harmonic transition-state theory on r2SCAN+rVV10//rev-vdW-DF2 gives iodine transfer from adsorbed SiIN(C(CH3)(NCH3))(CH3) to the Ru/Si-terminated CsCl-type RuSi(110) surface leaving adsorbed SiN(C(CH3)(NCH3))(CH3) (remark: the same calculation in rev-vdW-DF2 missed its lab check on barriers; the surface itself rearranges) a 200 °C forward rate constant, log10(k/s⁻¹) of 8.1, a 300 °C forward rate constant, log10(k/s⁻¹) of 8.9, a 400 °C forward rate constant, log10(k/s⁻¹) of 9.4 and a log₁₀(k_−1/s⁻¹), reverse step, per site with θ = 1 for each reacting adsorbate, T = 300 °C of 9.7. harmonic transition-state theory on rev-vdW-DF2 gives the reaction Al(N(CH3)2)3Cl* → Al(N(CH3)2)3* + Cl* on Al/Ni-terminated NiAl(110) (remark: this method missed its lab check on barriers) a 200 °C forward rate constant, log10(k/s⁻¹) of 7.5, a 300 °C forward rate constant, log10(k/s⁻¹) of 8.6, a 400 °C forward rate constant, log10(k/s⁻¹) of 9.4 and a log₁₀(k_−1/s⁻¹), reverse step, per site with θ = 1 for each reacting adsorbate, T = 300 °C of 5.4. harmonic transition-state theory on r2SCAN+rVV10//rev-vdW-DF2 predicts that the reaction MoCp(NO)* → Mo(Cp)* + NO* on Mo(110) (remark: the same calculation in rev-vdW-DF2 missed its lab check on barriers; only an estimate, as no saddle converged) has a 200 °C forward rate constant, log10(k/s⁻¹) of 2.0, a 300 °C forward rate constant, log10(k/s⁻¹) of 4.0, a 400 °C forward rate constant, log10(k/s⁻¹) of 5.4 and a log₁₀(k_−1/s⁻¹), reverse step, per site with θ = 1 for each reacting adsorbate, T = 300 °C of 5.2. harmonic transition-state theory on r2SCAN+rVV10//rev-vdW-DF2 predicts that the reaction Ru(acac)2(CO)* → Ru(acac)2* + CO* on Ru(0001) (acac: acetylacetonate) (remark: the same calculation in rev-vdW-DF2 missed its lab check on barriers) has a 200 °C forward rate constant, log10(k/s⁻¹) of 6.6, a 300 °C forward rate constant, log10(k/s⁻¹) of 7.8, a 400 °C forward rate constant, log10(k/s⁻¹) of 8.6 and a log₁₀(k_−1/s⁻¹), reverse step, per site with θ = 1 for each reacting adsorbate, T = 300 °C of 8.2. harmonic transition-state theory on rev-vdW-DF2 gives dissociation of adsorbed HCO into CO* and H* on Si-terminated C54 TiSi2(111) (remark: this method missed its lab check on barriers; no saddle was found on the path) a 200 °C forward rate constant, log10(k/s⁻¹) of 7.4, a 300 °C forward rate constant, log10(k/s⁻¹) of 8.7, a 400 °C forward rate constant, log10(k/s⁻¹) of 9.6 and a log₁₀(k_−1/s⁻¹), reverse step, per site with θ = 1 for each reacting adsorbate, T = 300 °C of 5.4. harmonic transition-state theory on r2SCAN+rVV10//rev-vdW-DF2 predicts that the dissociation step *Ti(HBr)(NH2)Br → *Ti(NH2)Br + *HBr on the (100) facet of TiN terminated by both N and Ti (remark: the same calculation in rev-vdW-DF2 missed its lab check on barriers; freeing the products takes more than this barrier; a reactant or product has no intact minimum) has a 200 °C forward rate constant, log10(k/s⁻¹) of 11.6, a 300 °C forward rate constant, log10(k/s⁻¹) of 11.8 and a 400 °C forward rate constant, log10(k/s⁻¹) of 12.0. harmonic transition-state theory on rev-vdW-DF2 gives the elementary step AlI3* + CuCl* → AlClI3* + Cu* on Al-terminated θ-CuAl2(001) (remark: this method missed its lab check on barriers; further bonds break past the saddle) a log10 of the forward rate constant in s⁻¹ at 200 °C, per site at unit coverages of 10.5, a log10 of the forward rate constant in s⁻¹ at 300 °C, per site at unit coverages of 11.0 and a log10 of the forward rate constant in s⁻¹ at 400 °C, per site at unit coverages of 11.3. harmonic transition-state theory on optB88-vdW//rev-vdW-DF2 predicts that the elementary step CH3CCH* + * → CH3CC* + H* on Mo3Si(110) with Si termination (remark: the same calculation in rev-vdW-DF2 missed its lab check on barriers) has a 200 °C forward rate constant, log10(k/s⁻¹) of 2.9, a 300 °C forward rate constant, log10(k/s⁻¹) of 4.7, a 400 °C forward rate constant, log10(k/s⁻¹) of 6.0, a log₁₀(k_−1/s⁻¹), reverse step, per site with θ = 1 for each reacting adsorbate, T = 300 °C of 9.9 and a log10 of the reactive sticking probability at 300 °C of 0.0. harmonic transition-state theory on rev-vdW-DF2 gives the bond-breaking step that turns adsorbed CH2NH2 into adsorbed CH2NH plus hydrogen adatom on Co/Si-terminated CoSi(100) (remark: this method missed its lab check on barriers) a 200 °C forward rate constant, log10(k/s⁻¹) of 1.7, a 300 °C forward rate constant, log10(k/s⁻¹) of 3.7, a 400 °C forward rate constant, log10(k/s⁻¹) of 5.2 and a log₁₀(k_−1/s⁻¹), reverse step, per site with θ = 1 for each reacting adsorbate, T = 300 °C of 2.4. harmonic transition-state theory on optB88-vdW//rev-vdW-DF2 predicts that the bond-breaking step that turns adsorbed AlH2(CH2CHCH2) into adsorbed AlH(CH2CHCH2) plus hydrogen adatom on Al/Rh-terminated RhAl(110) (remark: the same calculation in rev-vdW-DF2 missed its lab check on barriers) has a 200 °C forward rate constant, log10(k/s⁻¹) of 12.9, a 300 °C forward rate constant, log10(k/s⁻¹) of 12.9, a 400 °C forward rate constant, log10(k/s⁻¹) of 12.9, a log₁₀(k_−1/s⁻¹), reverse step, per site with θ = 1 for each reacting adsorbate, T = 300 °C of 11.9 and a log10 of the reactive sticking probability at 300 °C of 0.0. harmonic transition-state theory on r2SCAN+rVV10//rev-vdW-DF2 gives the step in which adsorbed CH2CC and adsorbed O react to give adsorbed CHCC and adsorbed OH on Co(0001) (remark: the same calculation in rev-vdW-DF2 missed its lab check on barriers) a log10 of the forward rate constant in s⁻¹ at 200 °C, per site at unit coverages of 1.7, a log10 of the forward rate constant in s⁻¹ at 300 °C, per site at unit coverages of 3.7, a log10 of the forward rate constant in s⁻¹ at 400 °C, per site at unit coverages of 5.0 and a log₁₀(k_−1/s⁻¹), reverse step, per site with θ = 1 for each reacting adsorbate, T = 300 °C of 5.1. harmonic transition-state theory on RPBE//rev-vdW-DF2 gives the dissociation of SiHN(C(CH3)(NCH(CH3)2))(CH(CH3)2)* into iPr-amd* and SiH* on Si-terminated CoSi2(111) (iPr-amd: N,N'-diisopropylacetamidinate) a 200 °C forward rate constant, log10(k/s⁻¹) of 5.1, a 300 °C forward rate constant, log10(k/s⁻¹) of 6.5, a 400 °C forward rate constant, log10(k/s⁻¹) of 7.5 and a log₁₀(k_−1/s⁻¹), reverse step, per site with θ = 1 for each reacting adsorbate, T = 300 °C of 8.0. harmonic transition-state theory on rev-vdW-DF2 gives the reaction Ta(HBr)(NH2)Br* → Ta(NH2)Br* + HBr* on N-terminated ε-TaN(10-11) (remark: this method missed its lab check on barriers) a 200 °C forward rate constant, log10(k/s⁻¹) of 11.7, a 300 °C forward rate constant, log10(k/s⁻¹) of 11.8, a 400 °C forward rate constant, log10(k/s⁻¹) of 12.0 and a log₁₀(k_−1/s⁻¹), reverse step, per site with θ = 1 for each reacting adsorbate, T = 300 °C of 7.7. harmonic transition-state theory on optB88-vdW//rev-vdW-DF2 gives the reaction RhCl(CO)2* + AlH3* → AlH3Cl* + Rh(CO)2* on Rh(111) (remark: the same calculation in rev-vdW-DF2 missed its lab check on barriers) a log10 of the forward rate constant in s⁻¹ at 200 °C, per site at unit coverages of 5.6, a log10 of the forward rate constant in s⁻¹ at 300 °C, per site at unit coverages of 6.6, a log10 of the forward rate constant in s⁻¹ at 400 °C, per site at unit coverages of 7.4 and a log₁₀(k_−1/s⁻¹), reverse step, per site with θ = 1 for each reacting adsorbate, T = 300 °C of 0.0. harmonic transition-state theory on rev-vdW-DF2 predicts that the step in which adsorbed IrF6 and adsorbed Zn react to give adsorbed IrF5 and adsorbed ZnF on Ir(111) (remark: this method missed its lab check on barriers) has a log10 of the forward rate constant in s⁻¹ at 200 °C, per site at unit coverages of 12.1, a log10 of the forward rate constant in s⁻¹ at 300 °C, per site at unit coverages of 12.1, a log10 of the forward rate constant in s⁻¹ at 400 °C, per site at unit coverages of 12.1 and a log₁₀(k_−1/s⁻¹), reverse step, per site with θ = 1 for each reacting adsorbate, T = 300 °C of -2.1. harmonic transition-state theory on RPBE//rev-vdW-DF2 predicts that the step in which adsorbed C2H5 and adsorbed O react to give adsorbed C2H4 and adsorbed OH on W(110) has a log10 of the forward rate constant in s⁻¹ at 200 °C, per site at unit coverages of -0.1, a log10 of the forward rate constant in s⁻¹ at 300 °C, per site at unit coverages of 2.2, a log10 of the forward rate constant in s⁻¹ at 400 °C, per site at unit coverages of 3.8 and a log₁₀(k_−1/s⁻¹), reverse step, per site with θ = 1 for each reacting adsorbate, T = 300 °C of 8.5.